crystal, case, theory, remark, result
layered hexagonal (held flat) GaN, clamped to the wurtzite phase's (0001) plane at -2% biaxial strain, r²SCAN+rVV10, not checked against measurements, relative energy (wurtzite film = 0) 705.4 meV per formula unit
β-Si3N4(10-10) with 1.5 × 10¹⁴ Cl atoms/cm² adsorbed on the previously clean surface, "periodic surface cell, 1.32 nm² in area", HSE06//r²SCAN+rVV10, "a rebuilt layer, which a real surface needn't reach", "HOMO level of the slab's upper half relative to vacuum -6.62 eV; lowest empty level of the top half of the slab, measured from vacuum -4.81 eV"